Task: estimate the DD-r2SCAN result for the sulfur-tin pair (S_O–Sn_Si) in α-quartz SiO2 (net spin 0 μB at charge +2 and 1 μB at charge +1, in a metastable form at charge +1) (remark: it has rearranged away from the named sites; one charge is never the lowest (negative U); such values missed their lab check).
Answer: vertical emission energy for radiative capture of an electron by the defect in charge state +2 4.59 eV, E_opt (vertical), electron photoionization to the conduction band from charge +1 8.92 eV, vertical emission energy for radiative capture of a hole by the defect in charge state +1 1.66 eV and E_abs for hole photoemission to the valence band from q = +2 (vertical) 5.99 eV

Q: What does DD-r2SCAN give for a native zirconium interstitial (Zr_i) in monoclinic ZrO2 (space group P21/c) (net spin 0 μB at charge 0 and 1 μB at charge -1, in a metastable form at charge 0) (remark: a lower electronic state was found; the host also self-traps holes; such values missed their lab check)?
A: The vertical emission energy for radiative capture of a hole by the defect in charge state -1 is 4.54 eV.